Simulation summary

compound; space group; case; functional; result
Li3AuI4; Amm2; -; PBEsol; "hole mass (harmonic mean over directions) 0.626 m_e; shear modulus (Hill average) 5.17 GPa; Young's modulus (Hill average) 14.25 GPa; Poisson's ratio (Hill average) 0.378; longitudinal speed of sound in a polycrystal 2.359 km/s"
Pb3Si; Pmma; -; r2SCAN; density of states within about 0.2 eV of the Fermi level 0.232 states/eV per atom
36H-SiC; -; +1% equibiaxial strain in (0001); r2SCAN; lowest optical phonon at the zone centre (negative if imaginary) 26.86 cm⁻¹
orthorhombic Cu₂CoS₃; Pmmn; uniaxial [001] strain of -0.5%; PET-MAD-S 1.6 (machine-learned potential); volume 17.2 Å³/atom